compound  method  remark  band offset VBM(film) − VBM(substrate) [eV]  band offset CBM(film) − CBM(substrate) [eV]  experiment
HgCdTe2 (001) [zincblende (100)]/cubic SrZrO3 (100) heterostructure  r2SCAN+rVV10 with HSE06 band edges  -  1.58  -2.84  -
Si (111)/CuInS2 (101) heterostructure, lattice match 3  r2SCAN+rVV10 with HSE06 band edges  -  0.521  0.449  the interface of Si with CuInS2: valence band offset 0.08 eV (in size, core-level XPS)
RbNdS2 (10-14)/tetragonal BaTiO3 (210) heterostructure  r2SCAN+rVV10 with HSE06 band edges  4f levels left out  1.06  0.854  -
GaP (110)/Na3Sb (10-10) heterostructure  r2SCAN+rVV10 with HSE06 band edges  -  -0.860  0.465  -
P43212 ZnP2(001) on Pnma Sb2S3(100)  r2SCAN+rVV10 with HSE06 band edges  -  0.378  0.719  -
Mg3P2 (110)/ZnSe (110) heterostructure  r2SCAN+rVV10 with HSE06 band edges  -  0.0490  -0.0614  -
Pmc21 ScAlN2(100) [wurtzite (11-20)] on Fd-3m Mg2GeO4(111)  r2SCAN+rVV10 with HSE06 band edges  -  1.70  0.664  -
R3m MoS2(0001) on P63/mmc SrCuAs(0001)  r2SCAN+rVV10 with HSE06 band edges  -  -1.19  -0.308  -